Within DFT (r2SCAN), tetragonal AgFPoSr in P4/nmm, No. 129 is found to have an electron effective mass m_n* (density of states) of 0.17 m₀, an effective density of states at the conduction band edge at 300 K of 1.8e+18 cm⁻³, an energy of the next conduction band above the lowest one of 1.63 eV, a m_h of 0.53 m₀, a m*_DOS,h of 4.0 m₀ and an effective density of states at the valence band edge at 300 K of 2e+20 cm⁻³.